Simulation summary

Compound & Space group & Case & Functional & Remark & Result \\
\hline
copper(II) selenide (CuSe) & - & 2D sheet & HSEsol & - & calculated band gap 0.00 eV \\
Ge4SSe3 & Pm & +3.6% biaxial strain in the (001) plane, other dimensions held & rSCAN & - & electron effective mass 0.28 m_e \\
AgI$_3$KNa & Pmm2 & - & PBE & - & volume 40.9 Å³/atom \\
TiCaBaO$_4$ & I4mm, tetragonal & - & r2SCAN & doubtful & electron effective mass 0.67 m_e \\
TiTaRuCo & Pmmm & on the lattice of TiTaRuAl & r2SCAN & - & calculated band gap 0.00 eV \\
tin disulfide (SnS$_2$) & - & 2D sheet & MS2 & - & electron affinity 5.00 eV \\
ordered InTe$_{0.5}$Se$_{0.25}$S$_{0.25}$ & P3m1 & -3% biaxial strain in the (0001) plane, other dimensions held & HSE06@PBE & - & calculated band gap 0.86 eV \\
CuRh & Pm-3m & at 12 GPa & r2SCAN & - & density 11.39 g/cm³; mean distance to the nearest neighbour 2.507 Å; shortest distance from Rh to another atom 2.507 Å \\